Computed values

At the SevenNet-0 (machine-learned potential) level, the ilmenite sodium metabismuthate (11-20) surface (R-3, No. 148) (d_slab = 5.6 Å) shows a surface energy σ of 0.67 J/m2.
According to DFT-r2SCAN, the ordered RuGe0.5Si0.5 (110) surface (P4/mmm, No. 123) (d_slab = 8.3 Å) (remark: doubtful: it includes the strain energy of another functional's geometry) has a surface energy σ of 1.47 J/m2.